Computed values

| Crystal | Case | Theory | Remark | Result |
|---|---|---|---|---|
| N_O-F complex near the a-Al₂O₃/a-InGaZnO₄ interface | 6.5 Å into the amorphous InGaZnO4 from interface 1 | r2SCAN | one site in one model; includes a wider rearrangement of the stack; its depth differs with its charge; an unsure charge correction; not checked against measurements | binding energy of F relative to a free F atom (positive if bound), charge state +4 before and after binding 4.66 eV |
| nitrogen vacancy with added fluorine near the interface between Si₃N₄ and (001) silicon | 0.3 Å into the amorphous Si3N4 from interface 1 | r2SCAN | one site in one model; a nearby site is lower; a lower state of another sort isn't counted; the defect moves or rebonds away from this site; includes a wider rearrangement of the stack; not checked against measurements | binding energy of F relative to a free F atom (positive if bound), charge state +1 before and after binding 7.56 eV |
| missing O atom with added F near the SiO₂/Si(001) interface (model 3) | 1.8 Å into the amorphous SiO2 from interface 1 | r2SCAN | one site in one model; not checked against measurements | fluorine binding energy referenced to the free atom for a Fermi level at the silicon valence band edge (positive when bound) 5.09 eV; fluorine binding energy referenced to the free atom for a Fermi level in the middle of the silicon band gap (positive when bound) 4.71 eV |